DFT results

## orthorhombic zirconium diarsenide (ZrAs2) (Pnma, orthorhombic)
r2SCAN + spin-orbit coupling results
remark: The undoped crystal's own electrons and holes change the coefficient by 10 μV/K or more up to 10²⁰ per cm³ at 300 K, up to 10²¹ at 600 K and up to 10²¹ at 900 K, and the second set's often at heavier doping and lower temperature too. Those values, of which some even have their sign reversed, hang on the overlap, and on giving electrons and holes the same relaxation time. r2SCAN can close a real gap. HSE06 gives these bands no gap
undoped Seebeck coefficient at 300 K in the density-of-states scattering model: 6 μV K⁻¹
undoped Seebeck coefficient at 600 K in the density-of-states scattering model: 12 μV K⁻¹
undoped Seebeck coefficient at 900 K in the density-of-states scattering model: 17 μV K⁻¹